crystal  case  method  shortest In–C distance [Å]
gaseous InCpMe⁻  singlet, rearranged, anion of: (cyclopentadienyl)(methyl)indium  ωB97X-D3(BJ)  2.305